{"formula": "AgCoSe2", "sg": "P2_1/m, No. 11", "xc": "r2SCAN", "imaginary part of the dielectric constant due to interband transitions at 0.5 eV": 0.01, "imaginary part of the dielectric constant due to interband transitions at 0.75 eV": 0.14, "imaginary part of the dielectric constant due to interband transitions at 1 eV": 4.2, "imaginary part of the dielectric constant due to interband transitions at 1.25 eV": 11, "imaginary part of the dielectric constant due to interband transitions at 1.5 eV": 12, "imaginary part of the dielectric constant due to interband transitions at 2 eV": 15}
{"formula": "TmCrO4", "sg": "I4_122, No. 98", "xc": "HSE06", "remark": "4f moments left out", "maximum magnitude of the atomic-sphere moment μ(Cr) [Bohr magnetons]": 0.79}